* SrAgGaGe<sub>2</sub> (I-4m2): r2SCAN meta-GGA average volume per atom 21.6 Å3/atom
* Ag2F3 (C2/c): r2SCAN meta-GGA m<sub>h</sub> at 15° to [001] 2.4 m0, hole effective mass along [010] 2.4 m0, hole eff. mass (15° from bc-plane normal) 11 m0
* Sc<sub>6</sub>NiBi<sub>2</sub> (P-62m): r2SCAN meta-GGA formation energy -0.55 eV atom⁻¹
* Ga2CrSbO8 (Cmmm): r2SCAN+U E<sub>hull</sub> 70 meV atom⁻¹, D<sub>calc</sub> 6.00 g/cm³, formation energy with SOC -1.849 eV atom⁻¹
* SrCa<sub>2</sub>As<sub>2</sub> (P-3m1): r2SCAN+rVV10 energy separation between the two highest valence bands 0.29 eV
* La<sub>2</sub>Ni<sub>2</sub>Ga<sub>3</sub>Sn (Cmmm): r2SCAN meta-GGA PDOS(E<sub>F</sub>) of tin 5p orbitals per eV per atom of Sn 0.31
* CaNiIO<sub>6</sub> (P312): HSE06 hybrid DFT computed E<sub>g</sub> (with SOC) 2.20 eV
* La<sub>2</sub>Ru<sub>2</sub>I (P6<sub>3</sub>/mmc): r2SCAN+rVV10 formation energy -0.69 eV atom⁻¹
* La<sub>6</sub>Ge<sub>3</sub>S<sub>14</sub> (P3): r2SCAN meta-GGA band gap E<sub>g</sub> neglecting spin-orbit coupling (r2SCAN) 1.50 eV
* CaZr4O9 (C2/m): r2SCAN meta-GGA bulk modulus B 154 GPa
* MoFeNi<sub>6</sub> (P4/mmm): r2SCAN meta-GGA G 96.2 GPa, Young's modulus 253 GPa, ν 0.32, D<sub>calc</sub> 9.30 g/cm³, B 228 GPa, universal anisotropic index 0.58
* Zn<sub>2</sub>PtBr<sub>8</sub> (C2/m): r2SCAN+rVV10 average volume per atom 28.6 Å3/atom